Simulation summary

crystal, system, method, remark, result
amorphous indium-gallium oxide (3:1 In:Ga), "In atom (bonded to 6 O; to 5 O without the defect; 2.55 Å from the defect) at interstitial H (charge +1; as a hydroxyl; nearest metals Ga at 2.2 Å, In at 2.6 Å, In at 3.0 Å, Ga at 3.1 Å and In at 3.2 Å)", r2SCAN meta-GGA, "such values missed their lab check, which had only other elements; a learned potential made the glass", quadrupole coupling C_Q of ¹¹⁵In 156 MHz; field-gradient asymmetry η 0.52
amorphous indium-gallium oxide (2:1 In:Ga), "In atom (bonded to 6 O at 2.07 to 2.55 Å), defect-free, quenched sample 7", LAK on r2SCAN geometries, "such values missed their lab check, which had only other elements; a learned potential made the glass", quadrupole coupling C_Q of ¹¹⁵In -279 MHz